Simulation summary

According to PET-OMat-S (machine-learned potential), Al1 Ni4 Si3 Y2 (No. 115) ((001)-plane biaxial strain: +1.6%) has an elastic strain energy of 3.437 meV/atom and a mean in-plane stress (negative in compression) of 2.208 GPa.
At the PET-OMat-S (machine-learned potential) level, F4 Gd3 S2 (No. 139) (uniaxial strain ∥ [001]: -1.5%) shows an elastic strain energy of 1.134 meV/atom and a uniaxial stress σ (positive in tension) of -1.349 GPa.
According to GGA-PBEsol, Ba1 La1 O6 Sr1 Ta1 (No. 8) (uniaxial strain ∥ [001]: -3%) has an elastic strain energy of 7.483 meV/atom and a uniaxial stress σ (positive in tension) of -4.988 GPa.
According to GGA-PBEsol, TiCo5 (F-43m) (+1.5% biaxial strain in the (001) plane) (remark: doubtful) has an elastic strain energy of 4.505 meV/atom and a mean in-plane stress (negative in compression) of 4.537 GPa.
According to BEEF-vdW, Ag1 Cu1 Hg1 Sn1 Te4 (No. 82) (uniaxial ε_[100] = +3%, ε⊥ = 0) has an elastic strain energy of 4.157 meV/atom and a uniaxial stress σ (positive in tension) of 1.313 GPa.
According to HSE06 hybrid DFT, Y4Rh2Co2BC (I4/mmm) (-0.5% uniaxial strain along [001]) (remark: doubtful) has an elastic strain energy of 0.396 meV/atom and a uniaxial stress σ (positive in tension) of -1.467 GPa.
At the GGA-PBEsol level, Pb1 Se5 Sn4 (No. 87) (uniaxial ε_[100] = +2.4%, ε⊥ = 0) shows an elastic strain energy of 5.486 meV/atom and a uniaxial stress σ (positive in tension) of 2.656 GPa.
At the PET-OMat-S (machine-learned potential) level, TaPd6Al (P4/mmm) (+2% uniaxial strain along [001]) shows an elastic strain energy of 2.725 meV/atom and a uniaxial stress σ (positive in tension) of 3.016 GPa.
According to MACE-MPA-0+D3(BJ) (machine-learned potential), La1 O8 Ru1 Sr3 Zn1 (No. 38) ((100)-plane biaxial strain: -1.6%) has an elastic strain energy of 4.596 meV/atom and a mean in-plane stress (negative in compression) of -3.397 GPa.
At the GGA-PBEsol level, Co1 In3 (No. 136) (uniaxial strain ∥ [110]: +2.25%) shows an elastic strain energy of 3.905 meV/atom and a uniaxial stress σ (positive in tension) of 2.757 GPa.
At the PET-OMat-S (machine-learned potential) level, Mo2 Ni1 W2 (No. 1) ((001)-plane biaxial strain: +0.75%) shows an elastic strain energy of 1.184 meV/atom and a mean in-plane stress (negative in compression) of 1.628 GPa.
At the PET-MAD-S 1.6 (machine-learned potential) level, Ti2VNi3 (R-3m) (-2% uniaxial strain along [1-100]) shows an elastic strain energy of 4.102 meV/atom and a uniaxial stress σ (positive in tension) of -5.096 GPa.